r2SCAN meta-GGA gives Ca$_{2}$Au$_{4}$Al$_{3}$ (Cmce, no. 64) a single-crystal elastic constant C44 of 31.8 GPa, a single-crystal elastic constant C55 of 52.5 GPa and a single-crystal elastic constant C66 of 14.0 GPa.

r2SCAN+rVV10 predicts that Ca$_{6}$AlSb$_{2}$ (P$\bar{6}$2m, no. 189) has a cell volume per atom of 31.3 Å^3/atom.

r2SCAN meta-GGA predicts that Y$_{4}$Ga$_{2}$O (P2$_{1}$/m, no. 11) has a d$_{NN}$(Y–O) of 2.19 Å and a d$_{NN}$(Y–Ga) of 2.96 Å.

r2SCAN+rVV10 predicts that Cs$_{2}$PtTeSe (Imm2, no. 44) has an electron m* (∥ a) of 0.49 m_e, a m$_{e}$* along c of 0.86 m_e and an electron m* (∥ b) of 3.3 m_e.

r2SCAN meta-GGA gives GdRh (Pm$\bar{3}$m, no. 221) a ratio of absorption cross-section to particle volume for a small sphere suspended in water at wavelengths of 400 to 700 nm of 18 μm²/μm³ and a ratio of absorption cross-section to particle volume for a small sphere suspended in water at wavelengths of 700 to 1350 nm of 6.2 μm²/μm³.

r2SCAN meta-GGA predicts that Ta$_{5}$Nb$_{4}$Au (P4/mmm, no. 123) has an unscreened free-carrier plasma energy ħω_p of 5.64 eV, a smallest principal Drude plasma energy ħω_p of 4.27 eV, a lowest bulk plasmon energy of 13.60 eV, a Q$_{LSP}$ (−ε′/ε″) at 633 nm of 0.41, a solar absorptance of an opaque sample of 33 % and a daylight transmittance of a 10 nm film of 28 %.

r2SCAN meta-GGA predicts that PaCr2B6 (Immm) has a V$_{zz}$ at the Cr nucleus of 5.20 ×10²¹ V/m², an asymmetry parameter of the electric field gradient at Cr of 0.49, an absolute value of eQV_zz/h at the chromium nucleus of 18.9 MHz and a highest pure quadrupole resonance frequency of chromium of 9.80 MHz.

r2SCAN meta-GGA predicts that RuRh$_{4}$ (I4/m, no. 87) has a cell volume per atom of 13.7 Å^3/atom.

r2SCAN + SOC gives CrV$_{2}$Se$_{4}$S$_{2}$ (P3m1, no. 156) a magnetocrystalline anisotropy coefficient of -0.74 MJ/m³ and a magnetocrystalline energy of -0.28 meV per magnetic atom.

r2SCAN meta-GGA predicts that SrIr$_{2}$Al$_{10}$ (Cmcm, no. 63) has an orbital-resolved DOS at E$_{F}$ for Sr 4d (eV⁻¹ per Sr atom) of 0.16, an orbital-resolved DOS at E$_{F}$ for Ir 5d (eV⁻¹ per Ir atom) of 0.15 and an orbital-resolved DOS at E$_{F}$ for Al 3p (eV⁻¹ per Al atom) of 0.098.

HSE06 hybrid DFT gives ThK₂Br₈ (C2/m, monoclinic) a computed band gap E$_{g}$ of 3.15 eV.

r2SCAN meta-GGA predicts that HfTi3Mn4 (P4/mmm) has a saturation magnetisation μ_0M_s of 0.60 T and an electron spin polarisation at ε$_{F}$ of -55 %.